DFT results

compound	symmetry	case	method	result	measured
1T-SnS₂	-	2D form, thickness of 2 layers	r2SCAN+D3(BJ)	ionization energy 7.1 eV	SnS2 (P-3m1): ionisation energy = 6.54 eV
ordered Sn₀.₅Si₁.₅GeC	Pm, #6	P replacing C (P_C) (next to 3 Si and 1 Sn), with 12.5% phosphorus	DFT-PBEsol	lattice parameter a 5.095 Å; b 3.679 Å; lattice parameter c 7.267 Å; mean dopant-site bond length (CN = 4) 2.381 Å; ΔV_atom/V_atom 3.439 %	-
Pt2CdSn	P-6m2	-	DFT (LDA)	enthalpy of formation -0.3 eV/atom	-
Bi₂OS₂	P4/nmm, #129	2D form, thickness of 2 layers	r2SCAN+D3(BJ)	E_vac − E_CBM 4.2 eV	-